{"compound": "tetragonal Br6Cs2GeSn", "space_group": "P4/m", "method": "DFT-PBEsol", "remark": "doubtful: the gap is so narrow that the bands may be inverted", "hole conductivity effective mass (directional harmonic mean) [m_e]": 0.037}
{"compound": "hexagonal ordered W0.5Mo0.5Te2", "space_group": "P-6m2", "system": "+4.5% (0001) biaxial strain, out-of-plane dimension fixed", "method": "rev-vdW-DF2", "remark": "doubtful", "hole conductivity effective mass (directional harmonic mean) [m_e]": 1.095, "energy relative to the unstrained structure [meV per atom]": 45.85}
{"compound": "wurtzite copper monochloride", "system": "uniaxially strained by -0.8% along [1-100]", "method": "DFT-PBE", "hole conductivity effective mass (directional harmonic mean) [m_e]": 0.917, "energy relative to the unstrained structure [meV per atom]": 0.123, "uniaxial stress σ (positive in tension) [GPa]": -0.245, "expt.": "unstrained CuCl (F-43m): hole mass = 2 m_e"}
{"compound": "trigonal hafnium(IV) silicate", "space_group": "P-3m1", "system": "under 1 GPa", "method": "DFT-PBE", "hole conductivity effective mass (directional harmonic mean) [m_e]": 1.374}